DFT results

* anatase TiO2 (space group I41/amd), +3% shear strain between [100] and [001]: PET-OMat-S (machine-learned potential) lowest zone-center optical phonon frequency (negative if imaginary) 101.6 1/cm
* Mo2Se3Te (space group P3m1), uniaxial strain ∥ [0001]: +1.5%: PBE+D3(BJ) lowest zone-center optical phonon frequency (negative if imaginary) 28.13 1/cm
* CuAu-ordered AlGaN2, uniaxial strain ∥ [001]: -2%: PET-OMat-S (machine-learned potential) lowest zone-center optical phonon frequency (negative if imaginary) 255.0 1/cm
* TaHfSiGe (space group Pmm2): PET-OMAD-S (machine-learned potential) (remark: doubtful: it relaxed to a cell whose proportions differ from the given one's by over 8%) lowest zone-center optical phonon frequency (negative if imaginary) 59.88 1/cm
* Ni4GeSi3 (space group Pm): SevenNet-l3i5 (machine-learned potential) lowest zone-center optical phonon frequency (negative if imaginary) 121.5 1/cm
* HfO2 (space group P42/nmc), +1% uniaxial strain along [001]: PBE lowest zone-center optical phonon frequency (negative if imaginary) 28.86 1/cm
* Cu2La (space group P6/mmm), at 2 GPa: PET-OMat-S (machine-learned potential) lowest zone-center optical phonon frequency (negative if imaginary) 118.9 1/cm
* SiC (space group Pmma): PBE lowest zone-center optical phonon frequency (negative if imaginary) 243.1 1/cm
* InGaSb2 (space group P3m1), at 1 GPa: PBE lowest zone-center optical phonon frequency (negative if imaginary) 30.49 1/cm
* GeSn5N8 (space group F-43m): PBEsol lowest zone-center optical phonon frequency (negative if imaginary) 93.27 1/cm
* LiAgGa2 (space group Fm-3m): PBEsol lowest zone-center optical phonon frequency (negative if imaginary) 122.2 1/cm
* ZrHfS4 (space group P2/m): PBE+D3(BJ) lowest zone-center optical phonon frequency (negative if imaginary) 64.20 1/cm
* MoNaC3 (space group Pm-3m): PET-MAD-S 1.6 (machine-learned potential) lowest zone-center optical phonon frequency (negative if imaginary) 134.0 1/cm
* hexagonal-diamond Ge (space group P6_3/mmc), uniaxial strain ∥ [11-20]: +1%: GFN1-xTB (tight binding) lowest zone-center optical phonon frequency (negative if imaginary) 49.12 1/cm
* ZrPbO3 (space group P4mm): LDA lowest zone-center optical phonon frequency (negative if imaginary) -59.30 1/cm, mean clamped-ion dielectric constant 6.218, mean long-wavelength refractive index 2.494, n_e − n_o -0.075 [lab value: ZrPbO3 (Pbam): electronic permittivity 4.8, refractive index 2.16 (at 589 nm, least principal value)]
* Mg4GeBr4 (space group P-43m): PET-OMat-S (machine-learned potential) lowest zone-center optical phonon frequency (negative if imaginary) -73.09 1/cm
* In7P5As2 (space group C2), C2-ordered, unlike-pair fraction 48%: GFN1-xTB (tight binding) lowest zone-center optical phonon frequency (negative if imaginary) 49.26 1/cm
* AlGa4N5 (space group R-3m): PET-MAD-S 1.6 (machine-learned potential) lowest zone-center optical phonon frequency (negative if imaginary) 100.0 1/cm
* L21 Co2ZnGe, same cell size and shape as FeCo2Ge: PBE lowest zone-center optical phonon frequency (negative if imaginary) 184.2 1/cm
* Y2O3 (space group Pbcn): PBE lowest zone-center optical phonon frequency (negative if imaginary) 93.80 1/cm, mean clamped-ion dielectric constant 4.293, mean long-wavelength refractive index 2.072 [lab value: Y2O3 (Ia-3): electronic permittivity 3.64, refractive index 1.86 (at 4000 nm)]
* Sc2In3B3N8 (space group Pm): MACE-MPA-0 (machine-learned potential) lowest zone-center optical phonon frequency (negative if imaginary) -524.3 1/cm
* LaScGa2O6 (space group I-42m): SevenNet-l3i5 (machine-learned potential) lowest zone-center optical phonon frequency (negative if imaginary) -230.7 1/cm
* GaAuS2 (space group C2/m): MACE-MPA-0 (machine-learned potential) lowest zone-center optical phonon frequency (negative if imaginary) -36.68 1/cm
* defect chalcopyrite Al2CdSe4 (space group I-4), (001)-plane biaxial strain: +1.6%: PBEsol lowest zone-center optical phonon frequency (negative if imaginary) 63.99 1/cm, mean clamped-ion dielectric constant 6.445, mean long-wavelength refractive index 2.539